Calculated properties

K on Si's site in 3C-SiC (F-43m) (charge +1, 2 unpaired electrons, no free-carrier scattering, 1e20 defects/cm³) was studied in r2SCAN + T-matrix and Boltzmann transport (remark: this method missed its lab check on dopants that give free carriers; the defect's scattering is probably a little low; leaves out scattering by the defect's spin or reorientation; may not be converged in the phonon mesh), where its relative reduction in κph (300 K) equals 59 % and its additional thermal resistivity at 300 K equals 2.8 m K/kW.